Q: What does PBEsol give for TiCuZn in P4mm (lattice fixed to that of TiRhZn)?
A: The direction-averaged ρλ is 11.59 10⁻¹⁶ Ω m², the product of resistivity and electron mean free path in the ab plane is 9.936 10⁻¹⁶ Ω m² and the product of resistivity and electron mean free path along the c direction is 17.39 10⁻¹⁶ Ω m².

Q: What does PBEsol give for ScZr2Al in I-4m2?
A: The direction-averaged ρλ is 21.71 10⁻¹⁶ Ω m², the product of resistivity and electron mean free path in the ab plane is 22.40 10⁻¹⁶ Ω m², the product of resistivity and electron mean free path along the c direction is 20.44 10⁻¹⁶ Ω m², the νH is 0.265, the speed of sound (longitudinal, polycrystalline) is 5.534 km s⁻¹ and the S-wave velocity of the polycrystalline material is 3.129 km s⁻¹.